Calculated properties

- Pr3AsO6 (space group Cmc21), (111) surface: DFT (r2SCAN) (remark: perhaps lowered by a distortion) surface energy 0.77 J/m2
- MgW5O16 (space group Pc): r²SCAN+U volume 13.1 Å³/atom
- PdHf18Sn5O48 (space group C2): DFT (r2SCAN) density 8.92 g/cm³, energy above competing phases 41 meV/atom, cohesive energy 6.99 eV/atom
- Sr3Ga2Ge4O14 (space group P321): DFT-PBEsol density 5.13 g/cm³, energy above competing phases -7 meV/atom
- LaPd6ThS8 (space group Pm-3), (211) surface: RPBE adsorption energy of OH by RPBE -0.91 eV, adsorption energy of H2O by RPBE -0.68 eV, adsorption energy of OH less that of H2O by RPBE -0.23 eV
- Zn5S3F4 (space group C222_1): r²SCAN+rVV10 volume 15.1 Å³/atom
- Cu3S8 (space group R-3): r²SCAN+rVV10 bulk modulus 68 GPa
- LiMg3Ga3Te8 (space group Pc): derived from HSE06, and from the study of doping limits (r²SCAN, against HSE06's band edges) span between the two doping limits 0.70 eV